DFT results

Within DFT-PBEsol, Mg3Cd2O5 (C2/m) is found to have a V/N of 10.9 Å³ per atom.
Within DFT-r2SCAN, Au1 Cs1 F6 (R-3m) (biaxially strained by +1% in the (0001) plane) is found to have a V/N of 18.9 Å³ per atom.